DFT results

Ni2B (space group No. 140), grain-boundary-free, perfectly rough surfaces (p = 0), orientationally averaged; RPBE + a Boltzmann size-effect model (remark: not checked against measurements; its bulk resistivity comes from a calculation that missed its lab check); square-wire resistivity at 295 K (5 nm wide) 27.1 μΩ cm; square-wire resistivity at 295 K (10 nm wide) 18.2 μΩ cm; square-wire resistivity at 295 K (20 nm wide) 13.8 μΩ cm; square-wire resistivity at 295 K (50 nm wide) 11.2 μΩ cm
fluorite-type PtGa2 (space group No. 225), grain-boundary-free, perfectly rough surfaces (p = 0), orientationally averaged; PBEsol + a Boltzmann size-effect model (remark: not checked against measurements; its bulk resistivity comes from a calculation that missed its lab check); square-wire resistivity at 295 K (5 nm wide) 26.5 μΩ cm; square-wire resistivity at 295 K (10 nm wide) 18.5 μΩ cm; square-wire resistivity at 295 K (20 nm wide) 14.6 μΩ cm; square-wire resistivity at 295 K (50 nm wide) 12.3 μΩ cm